## VHf2NbO8 (space group Cmm2)
GGA-PBEsol results
density of states within about 0.4 eV of the Fermi energy: 0.322 states/eV per atom
spin polarisation of the electronic states near the Fermi level: 96.59 %
max. atomic spin moment m_s: 1.675 μ_B

## CuO (space group P4/nmm)
TM results
density of states within about 0.4 eV of the Fermi energy: 0.480 states/eV per atom

## HfNbSi2TaW (space group Cm)
r²SCAN results
density of states within about 0.4 eV of the Fermi energy: 0.587 states/eV per atom
G_H: 114.6 GPa
aggregate Young's modulus Y (VRH): 291.2 GPa
HfTa2WSi2–HfNb2WSi2 mixing energy (Fmm2 endmembers as reference): -0.607 meV/atom
polycrystalline Poisson's ratio ν (Hill average): 0.270
polycrystalline P-wave velocity: 5.546 km s⁻¹

## MnS2 (space group Pm), neutral S vacancy (site 2 of 4), 24-atom cell
HSE results
density of states within about 0.4 eV of the Fermi energy: 0.121 states/eV per atom

## AgScY2 (space group P4/mmm), Ta_Sc, 1/8 substitution
MS-PBEl results
density of states within about 0.4 eV of the Fermi energy: 1.298 states/eV per atom

## Ag2CeIn Heusler compound, Pb_In, 1/8 substitution
r²SCAN results
remark: doubtful: the cells may be in different spin or electronic states, so their differences needn't come from the stated change
density of states within about 0.4 eV of the Fermi energy: 0.981 states/eV per atom
spin polarisation of the electronic states near the Fermi level: 63.87 %
total spin magnetic moment of the cell: 7.712 μ_B
max. atomic spin moment m_s: 0.912 μ_B

## Zr5SnGe2 (space group Fmmm), Ga substituting for Sn, 1 in 4
r²SCAN+SOC results
density of states within about 0.4 eV of the Fermi energy: 0.907 states/eV per atom

## CeNi2 (space group Fd-3m), Mn_Ni, 1/16 substitution
r²SCAN results
density of states within about 0.4 eV of the Fermi energy: 1.822 states/eV per atom

## HfMoN6Nb4 (space group R3), C_N (site 1 of 2), x_C = 16.7%
r²SCAN results
density of states within about 0.4 eV of the Fermi energy: 0.277 states/eV per atom

## C8Hf2Mo3Ta3 (space group P1), neutral V_Mo (site 2 of 3), supercell of 32 atoms
r²SCAN results
density of states within about 0.4 eV of the Fermi energy: 0.284 states/eV per atom

## Ag3Pt13 (space group P-6m2)
r²SCAN results
density of states within about 0.4 eV of the Fermi energy: 1.010 states/eV per atom

## TiTaRu2 (space group Cmmm), Mn substituting for Ru (site 1 of 2), 1 in 12
GGA-PBEsol results
density of states within about 0.4 eV of the Fermi energy: 0.911 states/eV per atom

## Al2Ir2MnNiTi2 (space group P-4m2), neutral Mn_Ir (site 2 of 2), supercell of 32 atoms
GGA-PBEsol results
density of states within about 0.4 eV of the Fermi energy: 0.544 states/eV per atom
spin polarisation of the electronic states near the Fermi level: -20.55 %
total spin magnetic moment of the cell: 1.693 μ_B
max. atomic spin moment m_s: 1.058 μ_B

## Pt2Si3 (space group P63/mmc), Bi substituting for Si (6-fold site), 2.38% Bi
r²SCAN+SOC results
density of states within about 0.4 eV of the Fermi energy: 0.267 states/eV per atom

## Mo6NbV (space group P4/mmm)
OFR2 results
density of states within about 0.4 eV of the Fermi energy: 0.550 states/eV per atom

## Pd4Te (space group P-42_1c)
rev-vdW-DF2 results
density of states within about 0.4 eV of the Fermi energy: 0.482 states/eV per atom